compound & space group & system & functional & result \\
\hline
SrNi₂P₄ & I4/mmm, no. 139 & (2 1 1) face, spin polarisation off & DFT-r2SCAN & surface energy 0.73 J/m2 \\
ZrNbO₄ & C2/m, no. 12 & - & DFT-r2SCAN & formation energy -3.16 eV/atom \\
Ag5Hg2In5(SO4)12 & P2 & - & DFT-HSE06 & V/N 14.5 Å³ per atom \\
RbPd₂Ge₂ & I4/mmm, no. 139 & - & r2SCAN+rVV10 & total magnetic moment per atom 0.00 μB/atom \\